## ordered InAs<sub>0.25</sub>P<sub>0.75</sub> (P-43m), Cl atom occupying a P lattice site (Cl<sub>P</sub>), an ordered alloy, with the pure elements as reservoirs
r2SCAN+rVV10 with HSE06 band edges results
remark: not checked against measurements
defect formation energy at mid-gap: -0.54 eV
ground-state defect charge for E<sub>F</sub> − E<sub>V</sub> = E<sub>g</sub>/2: 2 e

## 2H-MoS2 (P63/mmc), interstitial Ni, with the pure elements as reservoirs
r2SCAN+rVV10 with HSE06 band edges results
remark: a lower state may be missing; not checked against measurements
defect formation energy at mid-gap: 0.35 eV
ground-state defect charge for E<sub>F</sub> − E<sub>V</sub> = E<sub>g</sub>/2: 0.00 e

## ordered Hf<sub>0.5</sub>Zr<sub>0.5</sub>O<sub>2</sub> (P-1), Cu atom occupying a Zr lattice site (Cu<sub>Zr</sub>), an ordered alloy, with the pure elements as reservoirs
HSE06 results
remark: a hybrid suits this metal reservoir poorly; not checked against measurements
defect formation energy at mid-gap: 9.43 eV
ground-state defect charge for E<sub>F</sub> − E<sub>V</sub> = E<sub>g</sub>/2: -2 e
defect formation energy ΔH<sub>D</sub>,q (q = +3, E<sub>F</sub> = E<sub>V</sub>): 10.08 eV
defect formation energy ΔH<sub>D</sub>,q (q = +2, E<sub>F</sub> = E<sub>V</sub>): 10.70 eV
defect formation energy ΔH<sub>D</sub>,q (q = +1, E<sub>F</sub> = E<sub>V</sub>): 11.35 eV
defect formation energy ΔH<sub>D</sub>,q (q = -1, E<sub>F</sub> = E<sub>V</sub>): 13.44 eV

## zincblende Ge<sub>0.5</sub>Si<sub>0.5</sub>, Y atom occupying a Ge lattice site (Y<sub>Ge</sub>), with the pure elements as reservoirs
r2SCAN with HSE06 band edges results
remark: not converged with the cell's size; not checked against measurements
defect formation energy at mid-gap: 2.13 eV
ground-state defect charge for E<sub>F</sub> − E<sub>V</sub> = E<sub>g</sub>/2: -1 e

## rutile (TiO<sub>2</sub>), Ar interstitial (Ar<sub>i</sub>), with the pure elements as reservoirs
r2SCAN with HSE06 band edges results
remark: a lower state may be missing; the guest may have taken a host atom's site; not checked against measurements
defect formation energy at mid-gap: 6.85 eV
ground-state defect charge for E<sub>F</sub> − E<sub>V</sub> = E<sub>g</sub>/2: 2 e

## alpha-GeTe (R3m), Zr atom occupying a Ge lattice site (Zr<sub>Ge</sub>), with the pure elements as reservoirs
r2SCAN+rVV10 with HSE06 band edges results
remark: not checked against measurements
defect formation energy at mid-gap: -1.03 eV
ground-state defect charge for E<sub>F</sub> − E<sub>V</sub> = E<sub>g</sub>/2: 2 e

## Pb2ZrTiO6 (R3m), Zn on Zr's site, with the pure elements as reservoirs
rev-vdW-DF2 with HSE06 band edges results
remark: not checked against measurements
defect formation energy at mid-gap: 6.06 eV
ground-state defect charge for E<sub>F</sub> − E<sub>V</sub> = E<sub>g</sub>/2: -2 e

## m-HfO<sub>2</sub>, Li interstitial (Li<sub>i</sub>), with the pure elements as reservoirs
rev-vdW-DF2 with HSE06 band edges results
remark: a lower state may be missing; not checked against measurements
defect formation energy at mid-gap: -0.91 eV
ground-state defect charge for E<sub>F</sub> − E<sub>V</sub> = E<sub>g</sub>/2: 1 e

## ZnInGaO4 (R3m), Si on Zn's site, with the pure elements as reservoirs
rev-vdW-DF2 with HSE06 band edges results
remark: not checked against measurements
defect formation energy at mid-gap: -5.06 eV
ground-state defect charge for E<sub>F</sub> − E<sub>V</sub> = E<sub>g</sub>/2: 2 e

## zinc-blende GaAs (F-43m), In on Ga's site, with the pure elements as reservoirs
rev-vdW-DF2 with HSE06 band edges results
remark: not checked against measurements
defect formation energy at mid-gap: 0.53 eV
ground-state defect charge for E<sub>F</sub> − E<sub>V</sub> = E<sub>g</sub>/2: 0.00 e

## zinc-blende AlAs (F-43m), Be on Al's site, with the pure elements as reservoirs
HSE06 results
remark: not checked against measurements
defect formation energy at mid-gap: 0.94 eV
ground-state defect charge for E<sub>F</sub> − E<sub>V</sub> = E<sub>g</sub>/2: -1 e
defect formation energy ΔH<sub>D</sub>,q (q = -1, E<sub>F</sub> = E<sub>V</sub>): 1.98 eV

## β-SiC, Y atom occupying a C lattice site (Y<sub>C</sub>), with the pure elements as reservoirs
r2SCAN with HSE06 band edges results
remark: not converged with the cell's size; not checked against measurements
defect formation energy at mid-gap: 8.94 eV
ground-state defect charge for E<sub>F</sub> − E<sub>V</sub> = E<sub>g</sub>/2: 2 e

## c-BN, P atom occupying a N lattice site (P<sub>N</sub>), with the pure elements as reservoirs
HSE06 results
remark: not checked against measurements
defect formation energy at mid-gap: 6.80 eV
ground-state defect charge for E<sub>F</sub> − E<sub>V</sub> = E<sub>g</sub>/2: 0.00 e
defect formation energy ΔH<sub>D</sub>,q (q = +1, E<sub>F</sub> = E<sub>V</sub>): 6.45 eV
defect formation energy ΔH<sub>D</sub>,q (q = 0, E<sub>F</sub> = E<sub>V</sub>): 6.80 eV

## zincblende ZnSe (F-43m), F interstitial (F<sub>i</sub>), with the pure elements as reservoirs
HSE06 results
remark: a lower state may be missing; not checked against measurements
defect formation energy at mid-gap: -1.71 eV
ground-state defect charge for E<sub>F</sub> − E<sub>V</sub> = E<sub>g</sub>/2: -1 e
defect formation energy ΔH<sub>D</sub>,q (q = +1, E<sub>F</sub> = E<sub>V</sub>): -1.27 eV
defect formation energy ΔH<sub>D</sub>,q (q = -1, E<sub>F</sub> = E<sub>V</sub>): -0.50 eV

## monoclinic ZrO<sub>2</sub>, Mn interstitial (Mn<sub>i</sub>), in the growth that favours it most, with chemical potentials relative to the elements of 0 eV for Mn
r2SCAN with HSE06 band edges results
remark: a lower state may be missing; not checked against measurements
defect formation energy at mid-gap: 0.33 eV

## YAl<sub>3</sub>N<sub>4</sub> (Cm), Ge atom occupying an Y lattice site (Ge<sub>Y</sub>), an ordered alloy, with the pure elements as reservoirs
rev-vdW-DF2 with HSE06 band edges results
remark: not checked against measurements
defect formation energy at mid-gap: 0.86 eV
ground-state defect charge for E<sub>F</sub> − E<sub>V</sub> = E<sub>g</sub>/2: 1 e

## α-AlF3 (R-3c), Ru on Al's site, with the pure elements as reservoirs
rev-vdW-DF2 with HSE06 band edges results
remark: not checked against measurements
defect formation energy at mid-gap: 8.83 eV
ground-state defect charge for E<sub>F</sub> − E<sub>V</sub> = E<sub>g</sub>/2: 0.00 e

## rutile SnO<sub>2</sub> (P4<sub>2</sub>/mnm), As atom occupying a Sn lattice site (As<sub>Sn</sub>), with the pure elements as reservoirs
r2SCAN with HSE06 band edges results
remark: not checked against measurements
defect formation energy at mid-gap: 1.52 eV
ground-state defect charge for E<sub>F</sub> − E<sub>V</sub> = E<sub>g</sub>/2: 1 e

## ferroelectric LiTaO<sub>3</sub>, Ge atom occupying a Ta lattice site (Ge<sub>Ta</sub>), in the growth that favours it most, with chemical potentials relative to the elements of -3.27 eV for Ge and -8.33 eV for Ta
r2SCAN with HSE06 band edges results
remark: not checked against measurements
defect formation energy at mid-gap: 0.77 eV

## orthorhombic GeSe, Zr atom occupying a Ge lattice site (Zr<sub>Ge</sub>), with the pure elements as reservoirs
HSE06 results
remark: a hybrid suits this metal reservoir poorly; not checked against measurements
defect formation energy at mid-gap: -1.55 eV
ground-state defect charge for E<sub>F</sub> − E<sub>V</sub> = E<sub>g</sub>/2: 1 e
defect formation energy ΔH<sub>D</sub>,q (q = +2, E<sub>F</sub> = E<sub>V</sub>): -2.82 eV
defect formation energy ΔH<sub>D</sub>,q (q = +1, E<sub>F</sub> = E<sub>V</sub>): -2.24 eV
defect formation energy ΔH<sub>D</sub>,q (q = 0, E<sub>F</sub> = E<sub>V</sub>): -0.99 eV

## Ta<sub>3</sub>N<sub>5</sub> (Cmcm), Cl atom occupying a N lattice site (Cl<sub>N</sub>), on the 8f site with 3 Ta neighbours at a mean 2.01 Å, with the pure elements as reservoirs
r2SCAN with HSE06 band edges results
remark: not converged with the cell's size; not checked against measurements
defect formation energy at mid-gap: -0.37 eV
ground-state defect charge for E<sub>F</sub> − E<sub>V</sub> = E<sub>g</sub>/2: 2 e

## sellaite (MgF<sub>2</sub>), Hf atom occupying a Mg lattice site (Hf<sub>Mg</sub>), with the pure elements as reservoirs
r2SCAN with HSE06 band edges results
remark: an unsure finite-size correction; not checked against measurements
defect formation energy at mid-gap: 0.14 eV
ground-state defect charge for E<sub>F</sub> − E<sub>V</sub> = E<sub>g</sub>/2: 2 e

## β-MoSi2 (P6222), interstitial Ru, with the pure elements as reservoirs
rev-vdW-DF2 with HSE06 band edges results
remark: an unsure finite-size correction; a lower state may be missing; not checked against measurements
defect formation energy at mid-gap: 4.63 eV
ground-state defect charge for E<sub>F</sub> − E<sub>V</sub> = E<sub>g</sub>/2: -2 e

## α-Si<sub>3</sub>N<sub>4</sub>, In atom occupying a Si lattice site (In<sub>Si</sub>), on the 6c site with 4 N neighbours at a mean 1.74 Å, with the pure elements as reservoirs
rev-vdW-DF2 with HSE06 band edges results
remark: not converged with the cell's size; not checked against measurements
defect formation energy at mid-gap: 4.15 eV
ground-state defect charge for E<sub>F</sub> − E<sub>V</sub> = E<sub>g</sub>/2: -1 e

## CuAu-I Ga<sub>0.5</sub>Al<sub>0.5</sub>As, Er atom occupying a Ga lattice site (Er<sub>Ga</sub>), an ordered alloy, with the pure elements as reservoirs
r2SCAN with HSE06 band edges results
remark: the guest's 4f shell is frozen; not checked against measurements
defect formation energy at mid-gap: -0.61 eV
ground-state defect charge for E<sub>F</sub> − E<sub>V</sub> = E<sub>g</sub>/2: 0.00 e

## ordered In<sub>0.75</sub>Al<sub>0.25</sub>As (P-43m), B atom occupying an As lattice site (B<sub>As</sub>), an ordered alloy, with the pure elements as reservoirs
r2SCAN+rVV10 with HSE06 band edges results
remark: not checked against measurements
defect formation energy at mid-gap: 3.44 eV
ground-state defect charge for E<sub>F</sub> − E<sub>V</sub> = E<sub>g</sub>/2: -2 e

## 2H-WS2 (P63/mmc), Sr on W's site, with the pure elements as reservoirs
HSE06 results
remark: not converged with the cell's size; a lower state may be missing; a hybrid suits this metal reservoir poorly; not checked against measurements
defect formation energy at mid-gap: 3.97 eV
ground-state defect charge for E<sub>F</sub> − E<sub>V</sub> = E<sub>g</sub>/2: -1 e
defect formation energy ΔH<sub>D</sub>,q (q = -1, E<sub>F</sub> = E<sub>V</sub>): 4.76 eV
defect formation energy ΔH<sub>D</sub>,q (q = -2, E<sub>F</sub> = E<sub>V</sub>): 5.61 eV

## monoclinic Ga<sub>2</sub>O<sub>3</sub>, H interstitial (H<sub>i</sub>), with the pure elements as reservoirs
HSE06 results
remark: a lower state may be missing; not checked against measurements
defect formation energy at mid-gap: -0.90 eV
ground-state defect charge for E<sub>F</sub> − E<sub>V</sub> = E<sub>g</sub>/2: 1 e
defect formation energy ΔH<sub>D</sub>,q (q = +1, E<sub>F</sub> = E<sub>V</sub>): -3.01 eV

## periclase (MgO), As atom occupying an O lattice site (As<sub>O</sub>), with the pure elements as reservoirs
rev-vdW-DF2 with HSE06 band edges results
remark: not checked against measurements
defect formation energy at mid-gap: 11.48 eV
ground-state defect charge for E<sub>F</sub> − E<sub>V</sub> = E<sub>g</sub>/2: 0.00 e

## B<sub>4</sub>C (Cm), Cu interstitial (Cu<sub>i</sub>), with the pure elements as reservoirs
HSE06 results
remark: a lower state may be missing; not checked against measurements
defect formation energy at mid-gap: 3.60 eV
ground-state defect charge for E<sub>F</sub> − E<sub>V</sub> = E<sub>g</sub>/2: 1 e
defect formation energy ΔH<sub>D</sub>,q (q = +1, E<sub>F</sub> = E<sub>V</sub>): 1.70 eV
defect formation energy ΔH<sub>D</sub>,q (q = -1, E<sub>F</sub> = E<sub>V</sub>): 7.64 eV

## zincblende InAs (F-43m), vanadium atom occupying an In lattice site, with the pure elements as reservoirs
HSE06 results
remark: a hybrid suits this metal reservoir poorly; not checked against measurements
defect formation energy at mid-gap: -0.02 eV
ground-state defect charge for E<sub>F</sub> − E<sub>V</sub> = E<sub>g</sub>/2: 0.00 e
defect formation energy ΔH<sub>D</sub>,q (q = 0, E<sub>F</sub> = E<sub>V</sub>): -0.02 eV